Simulation summary

- FSG dielectric (SiOF) with [F] = 7 at.% (Si36F8O68), reaction Si-F + HF → Si-F + HF of one molecule with one Si-F bond, at one 1.58 Å bond picked for a low transition state, with the attacked Si bonded to F at 1.58, O at 1.60, O at 1.61 and O at 1.61 Å, and the leaving F to Si at 1.58 Å, the 1st of 2 such, before the molecule comes: r2SCAN+rVV10 (remark: the glass is a bond-switching model) Bader charge on the attacked Si atom 3.28 e, leaving F Bader charge -0.84 e
- a-SiCN:H (39 at.% H, Si36N22C28H54), reaction Si-H + HCl → Si-Cl + H2 of one molecule with one Si-H bond, at one 1.5 Å bond picked as typical, with the attacked Si bonded to 1 H, 1 N and 2 C, and the leaving H to 1 Si, with the molecule beside it, before it reacts: r2SCAN+rVV10 (remark: the glass is a bond-switching model) Bader charge on the attacked Si atom 2.77 e, leaving H Bader charge -0.67 e, net Bader charge on the reacting molecule's Cl -0.36 e, Bader charge on the transferred H atom 0.32 e
- amorphous SiC:H dielectric whose H atomic fraction is 42% (represented by Si40C44H60), reaction Si-C + H2O → Si-OH + H-C of one molecule with one Si-C bond, at one 1.9 Å bond picked for a low transition state, with the attacked Si bonded to 4 C, and the leaving C to 4 Si at angles of 86°, 121° and 122° to the bond, with the molecule beside it, before it reacts: r2SCAN+rVV10 (remark: the glass is a bond-switching model) Bader charge on the attacked Si atom 2.72 e, leaving C Bader charge -2.68 e, net Bader charge on the reacting molecule's O -1.25 e, Bader charge on the transferred H atom 0.59 e
- methyl-terminated OSG (SiCOH) with Me/Si = 1.0 (Si22C22O33H66 cell), reaction Si-CH3 + HCl → Si-Cl + CH4 of one molecule with one Si-CH3 bond, at one 1.85 Å bond picked for a low transition state, with the attacked Si bonded to 2 O and 2 C, and the leaving C to 3 H and 1 Si at angles of 111°, 111° and 113° to the bond, at the transition state: r2SCAN+rVV10 (remark: the glass is a bond-switching model) Bader charge on the attacked Si atom 2.99 e, leaving C Bader charge -0.39 e, net Bader charge on the reacting molecule's Cl -0.72 e, Bader charge on the transferred H atom 0.10 e
- amorphous SiN:H containing 20 at.% hydrogen (modeled as Si44N62H26), reaction Si-H + HF → Si-F + H2 of one molecule with one Si-H bond, at one 1.49 Å bond picked as typical, with the attacked Si bonded to 1 H and 3 N, and the leaving H to 1 Si, with the molecule beside it, before it reacts: r2SCAN+rVV10 (remark: the glass is a bond-switching model) Bader charge on the attacked Si atom 2.99 e, leaving H Bader charge -0.69 e, net Bader charge on the reacting molecule's F -0.79 e, Bader charge on the transferred H atom 0.70 e
- amorphous phase of Hf2Si2O5N2, reaction Si-O + H2O → Si-OH + H-O of one molecule with one Si-O bond, at one 1.59 Å bond picked as typical, with the attacked Si bonded to 3 O and 1 N, and the leaving O to 2 Si at an angle of 171° to the bond, before the molecule comes: r2SCAN+rVV10 (remark: a learned potential made the glass) Bader charge on the attacked Si atom 3.22 e, leaving O Bader charge -1.65 e
- organosilicate glass (SiCOH) with two methyl groups to three Si (modelled as Si27C18O45H54), reaction Si-O + HF → Si-F + H-O of one molecule with one Si-O bond, at one 1.63 Å bond picked as typical, with the attacked Si bonded to 3 O and 1 C, and the leaving O to 2 Si at an angle of 145° to the bond, in the product: r2SCAN+rVV10 (remark: the glass is a bond-switching model) Bader charge on the attacked Si atom 3.16 e, leaving O Bader charge -1.48 e, net Bader charge on the reacting molecule's F -0.86 e, Bader charge on the transferred H atom 0.67 e
- a-SiOC (9 at.% C, H-free, Si42C10O64 supercell), reaction Si-C + HF → Si-F + H-C of one molecule with one Si-C bond, at one 1.89 Å bond picked as typical, with the attacked Si bonded to 3 O and 1 C, and the leaving C to 4 Si at angles of 107°, 114° and 117° to the bond, at the transition state: r2SCAN+rVV10 (remark: the glass is a bond-switching model) Bader charge on the attacked Si atom 3.16 e, leaving C Bader charge -2.46 e, net Bader charge on the reacting molecule's F -0.77 e, Bader charge on the transferred H atom 0.37 e
- amorphous phase of Si2N2O, reaction Si-N + H2O → Si-OH + H-N of one molecule with one Si-N bond, at one 1.75 Å bond picked as typical, with the attacked Si bonded to 1 O and 3 N, and the leaving N to 3 Si at angles of 87° and 134° to the bond, with the molecule beside it, before it reacts: r2SCAN+rVV10 (remark: a learned potential made the glass; other bonds change too) Bader charge on the attacked Si atom 3.13 e, leaving N Bader charge -2.26 e, net Bader charge on the reacting molecule's O -1.46 e, Bader charge on the transferred H atom 0.61 e
- amorphous SiOCN with 11% H (modelled as Si40O40N18C10H14), reaction Si-C + HF → Si-F + H-C of one molecule with one Si-C bond, at one 1.88 Å bond picked as typical, with the attacked Si bonded to 2 O, 1 N and 1 C, and the leaving C to 2 H and 2 Si at angles of 106°, 106° and 129° to the bond, in the product: r2SCAN+rVV10 (remark: the glass is a bond-switching model) Bader charge on the attacked Si atom 3.22 e, leaving C Bader charge -0.75 e, net Bader charge on the reacting molecule's F -0.87 e, Bader charge on the transferred H atom 0.02 e
- bridged organosilica glass (SiCOH) with 25% CH2 and 75% O bridges (simulated as Si32C16O48H32), reaction Si-C + HF → Si-F + H-C of one molecule with one Si-C bond, at one 1.85 Å bond picked for a low transition state, with the attacked Si bonded to 2 O and 2 C, and the leaving C to 2 H and 2 Si at angles of 107°, 108° and 120° to the bond, in the product: r2SCAN+rVV10 (remark: the glass is a bond-switching model) Bader charge on the attacked Si atom 3.16 e, leaving C Bader charge -0.72 e, net Bader charge on the reacting molecule's F -0.86 e, Bader charge on the transferred H atom 0.02 e
- amorphous SiBCN network in which 8% of the atoms are hydrogen (simulation cell Si28B24N54C8H10), reaction Si-N + H2O → Si-OH + H-N of one molecule with one Si-N bond, at one 1.74 Å bond picked as typical, with the attacked Si bonded to 4 N, and the leaving N to 1 B and 2 Si at angles of 116° and 121° to the bond, with the molecule beside it, before it reacts: r2SCAN+rVV10 (remark: the glass is a bond-switching model; other bonds change too) Bader charge on the attacked Si atom 3.12 e, leaving N Bader charge -2.29 e, net Bader charge on the reacting molecule's O -1.33 e, Bader charge on the transferred H atom 0.62 e
- a-SiCN:H (21 at.% H, Si46N32C26H28), reaction Si-H + NH3 → Si-NH2 + H2 of one molecule with one Si-H bond, at one 1.49 Å bond picked as typical, with the attacked Si bonded to 1 H, 1 N and 2 C, and the leaving H to 1 Si, at the transition state: r2SCAN+rVV10 (remark: the glass is a bond-switching model; the highest of 2 saddles; a higher saddle may lie on the way) Bader charge on the attacked Si atom 2.78 e, leaving H Bader charge -0.60 e, net Bader charge on the reacting molecule's N -1.46 e, Bader charge on the transferred H atom 0.48 e
- amorphous silicon nitride with excess silicon and 13 at.% incorporated H (SiN:H, simulated as Si52N56H16), reaction Si-H + HF → Si-F + H2 of one molecule with one Si-H bond, at one 1.48 Å bond picked as typical, with the attacked Si bonded to 1 H, 2 N and 1 Si, and the leaving H to 1 Si, in the product: r2SCAN+rVV10 (remark: the glass is a bond-switching model) Bader charge on the attacked Si atom 1.95 e, net Bader charge on the reacting molecule's F -0.88 e
- amorphous SiO2, reaction Si-O + H2O → Si-OH + H-O of one molecule with one Si-O bond, at one 1.63 Å bond picked as typical, with the attacked Si bonded to 4 O, and the leaving O to 2 Si at an angle of 126° to the bond, at the transition state: r2SCAN+rVV10 (remark: a learned potential made the glass) Bader charge on the attacked Si atom 3.27 e, leaving O Bader charge -1.55 e, net Bader charge on the reacting molecule's O -1.40 e, Bader charge on the transferred H atom 0.67 e